rSCAN run on BaAsH in P21/m finished: enthalpy of formation = -0.90 eV per atom